Calculated properties

| crystal | system | theory | remark | result |
|---|---|---|---|---|
| amorphous In-Ga oxide (In:Ga = 1:2) | Ga atom (bonded to 4 O; to 5 O without the defect; 2.31 Å from the defect) at an O vacancy holding two H (charge 0; as two H on metals; the missing O was bonded to 4 Ga; nearest metals Ga at 1.6 Å, Ga at 2.1 Å, Ga at 2.3 Å, Ga at 2.3 Å and Ga at 3.2 Å) | r²SCAN | not checked against measurements; a learned potential made the glass; with the core hole its sign may differ | initial-state ΔBE(Ga 1s) vs. the Ga mean in the defect-free film -0.06 eV; initial-state Ga 1s core-level shift (CLS) from the same atom's binding energy in the pristine structure 0.23 eV |
| single gas-phase pair of neutral Na and Ru atoms | lowest electronic state found, spin-unrestricted | scalar-relativistic r2SCAN | - | net number of unpaired electrons at 2.4 Å 3 |